Simulation summary

Q: What does CCSD(T)//ωB97X-D3(BJ) give for gaseous RuO4 (name: ruthenium tetroxide) (remark: not checked against measurements; a large triples correction; this method's vertical and adiabatic electronic energies are in an impossible order, so at least one is poor)?
A: The anion vertical detachment energy is 2.61 eV.